We ran ωB97M-V//PBE0-D3(BJ) on the gas-phase reaction GeCl3(OMe) → GeCl3 + OMe (remark: not checked against measurements) and found that its bond strength as the dissociation enthalpy at T = 298 K is 347.6 kJ mol⁻¹, its Gibbs energy change on reaction at 298 K and 1 bar is 297 kJ mol⁻¹, its Gibbs energy change on reaction at 500 K and 1 bar is 261 kJ mol⁻¹ and its Gibbs energy change on reaction at 700 K and 1 bar is 226 kJ mol⁻¹. When an O atom (bonded to 3 In and 1 Zn; 2.59 Å from the defect) at interstitial H (charge +1; as a hydroxyl; nearest metals Zn at 2.3 Å, In at 2.6 Å, In at 2.8 Å, Ga at 2.8 Å and Zn at 3.3 Å) in a-In–Ga–Zn–O with cation ratio In:Ga:Zn = 1:1:2 is calculated with HSE06 on r2SCAN geometries (remark: such values missed their lab check; a learned potential made the glass), the C_Q(¹⁷O) is 3.37 MHz. When vacancy-mediated Ru diffusion on the N sublattice in TiAlN₂ (I4₁/amd) (an ordered alloy) is calculated with DFT (r2SCAN) (remark: not checked against measurements; a lower path may be missing; activation energies built on it missed their lab check), the barrier to long-range 3D migration is 3.82 eV and the energy of the highest solute–vacancy exchange transition state above the lowest-energy solute–vacancy pair is 3.82 eV. We ran DFT-PBEsol on the band of the O-H stretch of OH bonded to three In (one mode per cell) at the reacting site before the step O-H* + MoO2Cl2 → O-MoO2Cl* + HCl on hydroxylated bixbyite In2O3(111), with 3.4 bridging OH per nm² (1.8 nm² cell) (remark: not checked against measurements) and found that its infrared intensity I⊥ (per cell, field perpendicular to the surface plane) is 17 km/mol. When the reaction [C11H19O2]* + Ru(EtCp)2 → EtCp* + [C11H19O2]Ru(EtCp) (Ru(EtCp)2 = bis(ethylcyclopentadienyl)ruthenium) at a full inhibitor layer of 2,2,6,6-tetramethyl-3,5-heptanedione (enol) (bound by Hthd + OH* → C11H19O2* + H2O; 1.4 per nm²) on a-SiO₂ slab with 4.1 surface OH per nm² (1.45 nm² cell, gas at 10 Pa) is calculated with transition-state theory on rev-vdW-DF2//r2SCAN+rVV10 (remark: not checked against measurements; a structure isn't fully relaxed; from a constrained structure, not a true saddle; one patch of a glass that a learned potential made; the reference layer relaxed to a lower form; the slab has a lower form; with estimated vibrations), the common logarithm of the forward reaction rate coefficient (per second, from the adsorbed state) at 250 °C is -66.9. When a Zn atom (with a share of the trapped electrons; neighbours O at 1.99, 2.12 and 2.15 Å; nearest metal Zn at 2.50 Å; 1.81 Å from the defect) at an O vacancy holding one H (charge -1; as H on metal; the missing O was bonded to 1 In, 1 Ga and 2 Zn; nearest metals Zn at 1.7 Å, Zn at 1.8 Å, Ga at 1.8 Å, In at 2.6 Å and Zn at 3.3 Å) in a-InGaZnO₄ (cooling rate 270 K/ps) is calculated with HSE06 on r2SCAN geometries (remark: such values missed their lab check; a learned potential made the glass; it may ionize in a larger cell; metals trap two of the electrons, and in HSE06 such forms are almost never as stable as charge +1), the zinc-67 quadrupolar coupling C_Q is -17.8 MHz and the asymmetry parameter of the nuclear quadrupole interaction is 0.72. We ran r2SCAN+rVV10//rev-vdW-DF2 on the reaction Cu(cyclo[CH2CH2CHCHCH2CHCHCH])(hfac)* → Cu(hfac)* + cyclo[CH2CH2CHCHCH2CHCHCH]* on Cu(111) (hfac: hexafluoroacetylacetonate) (remark: the same calculation in rev-vdW-DF2 missed its lab check; no saddle, as the path falls straight to the products; the top lies below the separated reactants or products) and found that its peak energy of the proposed reaction pathway with respect to the adsorbed reactant is -0.02 eV. We ran rev-vdW-DF2 on the reaction CHCHCO* + O* → CCHCO* + OH* on the Ru(0001) surface (remark: not checked against measurements) and found that its surface reaction energy ΔE, each adsorbate in its own cell is 0.53 eV. When a GaS monolayer on a polar single-layer CuInP₂S₆ substrate (√3×√3 on 1×1 cells, rotated by 30°, the polar layer strained to fit, the polar layer's dipole away from GaS, which lies on its side without the Cu) is calculated with r2SCAN+rVV10 (remark: not checked against measurements), the valence band maximum relative to the vacuum above (at 0.47 of the way from Γ to M in the supercell's folded zone) is -6.414 eV, the projected weight of the highest-energy valence band state on layer 1 from the bottom is 8 %, the projected weight of the highest-energy valence band state on layer 2 from the bottom is 92 %, the conduction band minimum at the supercell Γ point relative to the vacuum level above is -4.689 eV, the CBM weight on layer 1 from the bottom is 98 % and the CBM weight on layer 2 from the bottom is 2 %. We ran rev-vdW-DF2//r2SCAN+rVV10 on the reaction AsH3(g) → AsH2* + H* (dissociative adsorption; AsH2 goes to the Ga atom and H to the As atom) at two bonded surface atoms (bare Ga and bare As) on clean (110) surface of Al₀.₅Ga₀.₅As (1.36 nm² cell) (remark: not checked against measurements; one random arrangement of the alloy) and found that its adsorption energy before reaction (negative if bound) is -0.52 eV and its ΔE_rxn from the separated reactants to the product is -0.55 eV. We ran DFT-PBEsol on polar orthorhombic (Pca21) ZrO2 with Y on 6.25% of the cation sites, Sc on 6.25% of the cation sites and compensating vacancies on 3.12% of the O sites (stress-free, one quasi-random Zr28Y2Sc2O62 cell, single domain, axis 1 the long one and 3 along the polarization as counted from fluorite) (remark: not checked against measurements; a more distorted form of the stress-free polar phase is lower) and found that its C11 is 331 GPa, its C22 is 358 GPa, its C33 is 367 GPa, its C23 is 127 GPa, its C13 is 114 GPa and its C12 is 140 GPa. We ran DFT (r2SCAN) on an In atom (bonded to 6 O; 2.45 Å from the defect) at interstitial H (charge -1; as a hydroxyl; nearest metals Zn at 2.2 Å, In at 2.5 Å, In at 2.7 Å, Ga at 3.3 Å and Ga at 3.3 Å) in a-In–Ga–Zn–O with cation ratio In:Ga:Zn = 3:1:2 (remark: such values missed their lab check, which had only other elements; a learned potential made the glass; the structure isn't a minimum in HSE06; it may ionize in a larger cell; metals trap two of the electrons, and in HSE06 such forms are almost never as stable as charge +1; includes a lasting rearrangement of the glass) and found that its indium-115 quadrupolar coupling C_Q is 294 MHz and its asymmetry parameter of the nuclear quadrupole interaction is 0.20. We ran LC-ωPBE-D3(BJ)/SMD//B3LYP-D4 on the aqueous cleavage of the Si-O bond of Si(OH)F2-OSi(OH)3 (a cluster model of SiO2) by acid hydrolysis with H3O⁺ (3 further explicit waters, etchant at 1 mol/L, associative path) (remark: this method missed its lab check; the change with temperature is unreliable; probably too high, as the hydronium must stay beside the bond) and found that its log10(k_Eyring/s⁻¹) per bond at 80 °C with 1 mol/L etchant is 0.1 and its log10(k_Eyring/s⁻¹) per bond at 160 °C with 1 mol/L etchant is 0.4. When the reaction O-H* + Hf(OtBu)4 → O-Hf(OtBu)3* + tBuOH (Hf(OtBu)4 = tetrakis(tert-butoxo)hafnium) at a full inhibitor layer of butanethiol (bound by BuSH + OH* → C4H9S* + H2O; 3.3 per nm²) on amorphous HfO2 with 6.7 OH per nm² (1.19 nm² cell) is calculated with r2SCAN+rVV10 (remark: not checked against measurements; a surface atom is drawn up, over an unknown barrier; an unconfirmed saddle; one patch of a glass that a learned potential made), the apparent barrier (transition state vs. separated reactants) is 0.46 eV and the ΔETS = ETS(with inhibitor) − ETS(without inhibitor), best site on each surface is 2.54 eV. When the gas-phase dissociative ionization e⁻ + WF5(NEtMe) → WF4(NEtMe) + F⁺ + 2 e⁻ is calculated with B2GP-PLYP-D3(BJ)//ωB97X-D3(BJ) (remark: not checked against measurements), the thermochemical threshold Eth(0 K) is 21.90 eV. We ran one-shot HSE06 on r2SCAN+rVV10 orbitals and geometries on a free-standing (001) film of 6 cation layers cut from polar orthorhombic (Pca21) ZrO2 (polar axis c, at +3% biaxial strain, with 1 × (OH⁻ added on the positive face and H⁺ added on the negative face) per 28 Å² cell) (remark: not checked against measurements; sensitive to the arrangement of H; the k-mesh can miss a band edge) and found that its E_vac − E_CBM(bulk) at the positive polar face is 1.92 eV and its electron affinity from the bulk CBM at the negative polar surface is 1.43 eV.